First-principles data

At the PBE+D3(BJ) level, a Se-on-As substitution (Se_As) (site 1 of 3) in ordered InP0.25As0.75 [R3m, no. 160] (1 in every 12 substituted) (remark: doubtful: it includes the strain energy of another functional's geometry) shows a substitution energy E_sub of -0.13 eV. At the EAM (force field) level, a (110)-oriented NiFe surface [P4/mmm, no. 123] (t_film = 6.9 Å) shows a surface energy per unit area of 1.67 J/m².